ScGaN2 in R-3m, (10-10) surface, 3.6 Å film
functional: DFT-PBEsol
VBM depth below vacuum: 4.45 eV

K2NiF4-type barium orthoplumbate, (001) surface, 20.1 Å film
functional: DFT-PBEsol
VBM depth below vacuum: 4.06 eV

diamond cubic Si in Fd-3m, (111) surface, 15.7 Å film, hydrogen-capped
functional: LAK
VBM depth below vacuum: 5.01 eV

V3ReS8, 2D slab
functional: PBE+SOC
VBM depth below vacuum: 5.98 eV

ZnGeN2 in P3m1, (11-20) surface, 9.6 Å film
functional: DFT-PBE
VBM depth below vacuum: 5.13 eV

NbNO in I4_1md, (100) surface, 5.9 Å film
functional: SCAN
VBM depth below vacuum: 6.48 eV

NaLaO2 (sodium lanthanum oxide) in I4_1/amd, (001) surface, 11.4 Å film
functional: DFT-PBEsol
VBM depth below vacuum: 3.23 eV

SnSi2Ge3 in I-4m2, (100) surface, 8.1 Å film, hydrogen-capped
functional: PBE0@PBE
VBM depth below vacuum: 5.06 eV

C2Si in P3m1, (11-20) surface, 8.8 Å film
functional: PW91
VBM depth below vacuum: 4.98 eV

MgZnSe2, (11-20) film, about 8 Å thick ({110} on the underlying cubic axes), with Te for the outermost Se
functional: hybrid DFT (HSE06)
VBM depth below vacuum: 6.39 eV

Zn2STe in R3m, (11-20) surface, 6.1 Å film
functional: DFT-PBE
VBM depth below vacuum: 5.48 eV

zinc-blende SiGe in F-43m, (110) surface, 21.5 Å film, hydrogen-capped
functional: DFT-PBE
VBM depth below vacuum: 4.42 eV

Sb2Se2Te in R3m, 2D slab, 3 layers
functional: PBE+D3(BJ)
remark: doubtful
VBM depth below vacuum: 4.32 eV

beta-NaS in P63/mmc, (11-20) surface, 9.0 Å film
functional: HSE06@PBE
VBM depth below vacuum: 4.74 eV

stishovite (SiO2) in P42/mnm, (101) surface, 6.8 Å film
functional: PBE+D4
VBM depth below vacuum: 7.29 eV
measured: SiO2 (amorphous): ionisation energy = 9.4 eV

La3YO6 in P3m1, (11-20) surface, 7.7 Å film
functional: r²SCANh
VBM depth below vacuum: 4.68 eV

cubic indium mononitride, (110) surface, 5.3 Å film
functional: DFT-PBEsol
VBM depth below vacuum: 5.24 eV

SnSe2 in Fd-3m, (001) surface, 11.1 Å film
functional: HSE06@PBE
VBM depth below vacuum: 6.17 eV

monoclinic indium(II) selenide, 2D slab, 1 layer
functional: PBE+D3(BJ)
VBM depth below vacuum: 5.44 eV

rock-salt rubidium hydride in Fm-3m, (001) surface, 11.9 Å film
functional: DFT (LDA)
VBM depth below vacuum: 3.34 eV

LiInF4 in Pbcn, (010) surface, 5.9 Å film
functional: DFT-PBEsol
VBM depth below vacuum: 9.23 eV

cubic germanium(II) telluride, (100) surface, 6.0 Å film
functional: DFT-PBE
remark: doubtful: the cells may differ in a second way, such as a distortion that only some of them made, so their differences needn't come from the stated change
VBM depth below vacuum: 4.23 eV

BaCd2P2 in P-3m1, (11-20) surface, 4.5 Å film
functional: DFT-PBEsol
VBM depth below vacuum: 4.01 eV

AgP2 (silver diphosphide) in P2_1/c, (001) surface, 14.2 Å film
functional: HSE06@PBE
remark: doubtful: the step to a band edge, which was taken from another method's bands, may not hold here
VBM depth below vacuum: 5.48 eV